metal/barrier/metal stack of bcc Mo(110), 7 atomic planes of N-terminated NaCl-structure TiN(111), and bcc Mo(110), from bottom to top, 10:9:10 cell coincidence, strain no more than 0.9%, close-packed rows aligned by RPBE (remark: the same calculation in r2SCAN missed its lab check; an idealized interface) -> work of adhesion between the TiN and the upper Mo 3.88 J m⁻²
N-terminated rock-salt TiN(111) / MnP-type NiSi(010) junction, bottom-to-top order, 15:4 surface-cell match, maximum strain 3%, 6° twist between close-packed rows of successive crystals by r2SCAN (remark: this method missed its lab check; an idealized interface) -> work of adhesion between TiN (bottom) and NiSi (top) 2.45 J m⁻²
hcp Ru(0001) / Al3-terminated C15 Al2Ca(111) junction, layers bottom-up, 4:1 surface cells, max. strain 2.2%, close-packed directions parallel by PBEsol (remark: the same calculation in r2SCAN missed its lab check; an idealized interface) -> Ru/Al2Ca work of adhesion, Ru lower and Al2Ca upper 4.56 J m⁻²
bcc W(110) / one sheet of graphene / fcc Cu(111) junction, ordered from the bottom up, 7:9:9 surface-cell coincidence, maximum strain 2.6%, close-packed rows of each crystal rotated from the preceding one's by 6° then 0°, zigzag rows for the 2D layer by r2SCAN+rVV10 (remark: the same calculation in r2SCAN missed its lab check; an idealized interface) -> work of adhesion (between the lower W and the graphene) 1.32 J/m², work of adhesion (between the graphene and the upper Cu) 0.81 J/m²
Ti-terminated rock-salt TiN(111) / bcc W(110) junction, layers bottom-up, 9:10 surface cells, max. strain 0.9%, close-packed directions parallel by RPBE (remark: the same calculation in r2SCAN missed its lab check; an idealized interface) -> interfacial work of adhesion between the TiN underlayer and the W overlayer 4.84 J m⁻²
the bcc Mo(110) / B20 CoSi(001) junction, listed from the bottom up, matched at 8:3 surface cells, strained by up to 2.2%, each crystal's close-packed rows turned from the last one's by 10° by PBEsol (remark: the same calculation in r2SCAN missed its lab check; an idealized interface) -> Mo/CoSi work of adhesion, Mo lower and CoSi upper 4.09 J m⁻²
D022 Al3Nb(112) / 7 atomic planes of Ta-terminated rock-salt TaN(111) / D022 Al3Nb(112) junction, films in order from the bottom, supercell of 3/10/3 surface cells, strained ≤ 1.4% to match, close-packed rows of each film at 28° then 28° to those of the film below, no misorientation between the two leads by r2SCAN (remark: this method missed its lab check; an idealized interface; a lower structure may exist) -> work of adhesion at the upper TaN/Al3Nb interface 4.01 J m⁻²
Al-terminated θ-CuAl2(110) / 7 atomic planes of Ta-terminated rock-salt TaN(111) / Al-terminated θ-CuAl2(110) junction, written from the bottom layer up, lattice-matched with 3:7:3 surface cells, strains up to 2.1%, close-packed rows misoriented by 17° at the lower interface and 17° at the upper by RPBE (remark: the same calculation in r2SCAN missed its lab check; an idealized interface; a lower structure may exist) -> work of adhesion at the upper TaN/CuAl2 interface 2.26 J m⁻²
junction of two (111)-oriented face-centered cubic copper crystals separated by 7 atomic planes of (110)-oriented body-centered cubic tantalum, films in order from the bottom, supercell of 14/10/14 surface cells, strained ≤ 2.1% to match, close-packed rows of each film at 9° then 9° to those of the film below, no misorientation between the two leads by PBEsol (remark: the same calculation in r2SCAN missed its lab check; an idealized interface) -> work of adhesion between the Ta and the upper Cu 3.61 J m⁻²
CsCl-structure RuAl(110) / 7-plane N-terminated rock-salt TiN(111) / CsCl-structure RuAl(110), written from the bottom layer up, lattice-matched with 6:10:6 surface cells, strains up to 1.6%, close-packed rows misoriented by 19° at the lower interface and 19° at the upper by r2SCAN (remark: this method missed its lab check; an idealized interface; it has moments that may be an artifact) -> work of adhesion at the upper TiN/RuAl interface 2.77 J m⁻²
rock-salt TiC(001) / bcc Mo(110) junction, bottom-to-top order, 5:7 surface-cell match, maximum strain 1.5%, 9° twist between close-packed rows of successive crystals by PBEsol (remark: the same calculation in r2SCAN missed its lab check; an idealized interface) -> interfacial work of adhesion between the TiC underlayer and the Mo overlayer 3.77 J m⁻²
the rock-salt TiN(001) / C11b MoSi2(110) junction, listed from the bottom up, matched at 12:6 surface cells, strained by up to 2%, each crystal's close-packed rows turned from the last one's by 3° by RPBE (remark: the same calculation in r2SCAN missed its lab check; an idealized interface) -> work of adhesion between TiN (bottom) and MoSi2 (top) 0.77 J m⁻²
fcc Ir(111)/TaC(001)/fcc Ir(111) junction with 4 atomic layers of rock-salt TaC, films in order from the bottom, supercell of 15/10/15 surface cells, strained ≤ 2.4% to match, close-packed rows of each film at 4° then 4° to those of the film below, no misorientation between the two leads by RPBE (remark: the same calculation in r2SCAN missed its lab check; an idealized interface) -> work of adhesion Wad between the bottom Ir layer and the TaC 2.30 J m⁻², work of adhesion between the TaC and the upper Ir 2.06 J m⁻²
the hcp Ru(0001) / Al-terminated θ-CuAl2(110) junction, listed from the bottom up, matched at 13:4 surface cells, strained by up to 0.8%, each crystal's close-packed rows turned from the last one's by 14° by RPBE (remark: the same calculation in r2SCAN missed its lab check; an idealized interface) -> Ru/CuAl2 work of adhesion, Ru lower and CuAl2 upper 2.51 J m⁻²
fcc Ir(111) / D022 Al3Ti(112) junction, bottom-to-top order, 13:3 surface-cell match, maximum strain 2.3%, 21° twist between close-packed rows of successive crystals by PBEsol (remark: the same calculation in r2SCAN missed its lab check; an idealized interface) -> Ir/Al3Ti work of adhesion, Ir lower and Al3Ti upper 4.52 J m⁻²
fcc Ir(111)/TiN(111)/fcc Ir(111) junction with 15 atomic layers of N-terminated rock-salt TiN, bottom-up layer order, 16:13:16 surface meshes in the common cell, largest strain 0.5%, in-plane misorientation of close-packed rows 14° between layers 1 and 2 and 14° between layers 2 and 3, twinned electrodes by r2SCAN (remark: this method missed its lab check; an idealized interface; a lower structure may exist) -> work of adhesion Wad between the bottom Ir layer and the TiN 1.82 J m⁻², work of adhesion between the TiN and the upper Ir 1.84 J m⁻²